DFT results

We ran r2SCAN ΔSCF on r2SCAN+rVV10 geometries on a surface S atom (bonded to 2 H; donating an H bond to S; 1.9 Å above the adsorbate-free surface's top heavy atom) beside reacted HCl (split into Cl (on Zn) and H (on S)) on zinc-blende ZnS(110), with one H2S for each top Zn, a third of them split into SH and H (coverage 0.82 per nm²) (remark: its lab check passed, but had no case like this; the surface is metastable, as it has a lower form; other products may be lower) and found that its S 2p3/2 core ionization energy (relative to the vacuum level of the surface with no adsorbate, calibrated using one experimental peak) is 168.00 eV, its sulfur 2p3/2 core-electron binding energy shift (ΔCEBE) from the same level in the substrate is 1.63 eV, its initial-state contribution to the S 2p3/2 core-level shift relative to the substrate peak is -0.05 eV and its final-state term of ΔE$_{B}$(S 2p3/2) relative to the substrate peak is 1.68 eV.